DFT results

## Nb2Co3Ga [P63/mmc]
r²SCAN results
hyperbolic bandwidth: 0.00 eV
average interband ε₂ between 800 and 2500 nm: 50

## Au5AgSc6 [Cmmm]
r²SCAN results
hyperbolic bandwidth: 0.00 eV
average interband ε₂ between 800 and 2500 nm: 22

## Zn3Mg2Ba [Cmcm]
r²SCAN results
hyperbolic bandwidth: 0.00 eV
average interband ε₂ between 800 and 2500 nm: 44

## Pt2CoCaSi2 [Cmmm]
r²SCAN results
hyperbolic bandwidth: 0.00 eV
average interband ε₂ between 800 and 2500 nm: 20

## La8SiP3Cl4 [R-3m]
r²SCAN+rVV10 results
hyperbolic bandwidth: 0.00 eV
average interband ε₂ between 800 and 2500 nm: 14

## ordered ZnIn0.5Ga0.5 [Cmcm]
r²SCAN results
hyperbolic bandwidth: 0.00 eV
average interband ε₂ between 800 and 2500 nm: 73

## GaZnMg [C2/m]
r²SCAN results
hyperbolic bandwidth: 0.00 eV
average interband ε₂ between 800 and 2500 nm: 37

## Al2Zn9La3 [Immm]
r²SCAN results
hyperbolic bandwidth: 0.00 eV
average interband ε₂ between 800 and 2500 nm: 46

## Ni6SbTe2 [I4mm]
r²SCAN results
hyperbolic bandwidth: 0.00 eV
average interband ε₂ between 800 and 2500 nm: 43

## LaRuPdSi2 [I-4m2]
r²SCAN results
hyperbolic bandwidth: 0.00 eV
average interband ε₂ between 800 and 2500 nm: 29

## Zn2Au2AgBa [P-3m1]
r²SCAN results
hyperbolic bandwidth: 0.00 eV
average interband ε₂ between 800 and 2500 nm: 33

## ZrMnNi [Imma]
r²SCAN results
hyperbolic bandwidth: 0.00 eV
average interband ε₂ between 800 and 2500 nm: 42